Simulation summary

Calculations on ZrGeSi4O12 (C222) with DFT-PBEsol (remark: doubtful: the cell and its end members may not have kept one structure) yield an alloy formation enthalpy from the C222 parent compounds ZrSi2O6 and GeSi2O6 of 8.474 meV atom⁻¹.